Measurements on AgInTe2 (I-42d) find a band gap of 0.96 eV (chalcopyrite). According to M11, silver indium ditelluride (space group No. 122) has a calculated band gap of 5.02 eV.